Simulation summary

r2SCAN predicts that BaRh2Zn5 (No. 71) has a permittivity at 633 nm (ε1) of -9.7 and a permittivity at 633 nm (ε2) of 14.
r2SCAN predicts that Sc4SnSiC2 (No. 187) has a permittivity at 633 nm (ε1) of -1.0 and a permittivity at 633 nm (ε2) of 19.
r2SCAN gives LaScSn (No. 139) a permittivity at 633 nm (ε1) of 2.5 and a permittivity at 633 nm (ε2) of 16.
r2SCAN gives GdCo2B2C (No. 139) a permittivity at 633 nm (ε1) of 0.87 and a permittivity at 633 nm (ε2) of 26.
r2SCAN gives Hf3CuBi (No. 12) a permittivity at 633 nm (ε1) of 1.7 and a permittivity at 633 nm (ε2) of 20.
r2SCAN gives MgPd3As (No. 12) a permittivity at 633 nm (ε1) of -7.6 and a permittivity at 633 nm (ε2) of 20.
r2SCAN predicts that TiPd3In (No. 12) has a permittivity at 633 nm (ε1) of -0.27 and a permittivity at 633 nm (ε2) of 26.
r²SCAN+rVV10 gives As8Se9 (No. 166) a permittivity at 633 nm (ε1) of 25 and a permittivity at 633 nm (ε2) of 37.
r2SCAN gives Ba2Ag3Ga4Al (No. 115) a permittivity at 633 nm (ε1) of -8.7 and a permittivity at 633 nm (ε2) of 16.
r2SCAN predicts that Ti10Sb6P (No. 162) has a permittivity at 633 nm (ε1) of 0.65 and a permittivity at 633 nm (ε2) of 16.
r2SCAN gives Ca3Ni3Ga8 (Immm) a permittivity at 633 nm (ε1) of -2.7 and a permittivity at 633 nm (ε2) of 20.
r2SCAN predicts that SrLa2Ni2 (P4/mbm) has a permittivity at 633 nm (ε1) of -3.7 and a permittivity at 633 nm (ε2) of 20.
r2SCAN gives Y2Ni3AlGe4 (No. 115) a permittivity at 633 nm (ε1) of 3.7 and a permittivity at 633 nm (ε2) of 18.
r2SCAN predicts that Ni2ZnGe2 (No. 164) has a permittivity at 633 nm (ε1) of 1.8 and a permittivity at 633 nm (ε2) of 24.
r2SCAN predicts that La2CuAl7 (No. 99) has a permittivity at 633 nm (ε1) of -3.0 and a permittivity at 633 nm (ε2) of 29.
r2SCAN predicts that Y4IrGa3 (Pmm2) has a permittivity at 633 nm (ε1) of -0.84 and a permittivity at 633 nm (ε2) of 18.
r2SCAN predicts that Ca2Au3Al4Sn (P-4m2) has a permittivity at 633 nm (ε1) of -2.4 and a permittivity at 633 nm (ε2) of 19.
r2SCAN gives Y2Al3Si (No. 25) a permittivity at 633 nm (ε1) of -0.67 and a permittivity at 633 nm (ε2) of 27.
r2SCAN predicts that LaCu5Si3 (No. 63) has a permittivity at 633 nm (ε1) of -0.57 and a permittivity at 633 nm (ε2) of 19.
r2SCAN gives LaYPd4Sn2 (R-3m) a permittivity at 633 nm (ε1) of -1.4 and a permittivity at 633 nm (ε2) of 11.
r2SCAN predicts that ScRuCu2 (No. 123) has a permittivity at 633 nm (ε1) of 2.7 and a permittivity at 633 nm (ε2) of 32.
r2SCAN predicts that NbNi15Ge4 (No. 123) has a permittivity at 633 nm (ε1) of -12 and a permittivity at 633 nm (ε2) of 28.
r2SCAN gives NbRuSn (No. 189) a permittivity at 633 nm (ε1) of 18 and a permittivity at 633 nm (ε2) of 30.
r2SCAN gives Y2ZnIn (No. 123) a permittivity at 633 nm (ε1) of -0.07 and a permittivity at 633 nm (ε2) of 24.